DFT results

compound & system & functional & remark & quadrupole coupling C_Q of ¹⁷O [MHz] \\
\hline
low-density a-InGaZnO4 model with ρ = 4.75 g·cm⁻³ & O atom (bonded to 2 Ga and 1 Zn; 2.76 Å from the defect) at an O vacancy holding one H (charge -1; as H on metal; the missing O was bonded to 2 In and 1 Ga; nearest metals Ga at 1.7 Å, In at 1.9 Å, Ga at 3.3 Å, Zn at 3.6 Å and In at 3.7 Å) & LAK on r²SCAN geometries & such values missed their lab check; a learned potential made the glass; it may ionize in a larger cell; metals trap two of the electrons, and in HSE06 such forms are almost never as stable as charge +1 & 4.68 \\